Calculated properties

Compound & Symmetry & System & Functional & Remark & CBM effective mass [m_0] & measured \\
\hline
alpha-vanadium(V) oxide & Pmmn, orthorhombic & +1.5% shear strain between [001] and [010] & MS-PBEl & - & 2.80 & - \\
Li₂KICl₂ & I4̄2m, tetragonal & on the lattice of Li2TlICl2 & HSE & - & 0.41 & - \\
Pb₄SSe₂Te & P4mm, tetragonal & - & LDA & doubtful: the gap is so narrow that the bands may be inverted & 0.30 & - \\
Cu2HgSiSeS2Te & Cm & +1% uniaxial strain along [001] & r²SCAN+D3(BJ)+SOC & doubtful & 0.15 & - \\
ordered Hg₀.₅Mg₀.₅S & R3m, rhombohedral & - & GGA-PBEsol & - & 0.10 & - \\
gallium(II) sulfide & R3̄m, rhombohedral & +2.4% uniaxial strain along [11-20] & TASK & doubtful & 0.44 & - \\
zinc-blende aluminum antimonide & - & - & AM05 & - & 0.32 & electron mass = 0.3 m_e (mean value) \\
In₂GaPAs₂ & Pm, monoclinic & - & r²SCAN+rVV10 & doubtful: the gap is so narrow that the bands may be inverted & 0.03 & - \\